We ran RPBE on a single Cu adatom at an A-type step on Cu(111) with Al in every other edge site (remark: the added element's arrangement is assumed) and found that its ΔE(terrace → step foot) is -0.623 eV.
When a single Mo adatom at a close-packed step of Rh(100) is calculated with r2SCAN+rVV10 (remark: the program warned about an electronic state; the slab's magnetism may be an artefact), the ΔE(terrace → step foot) is -0.347 eV.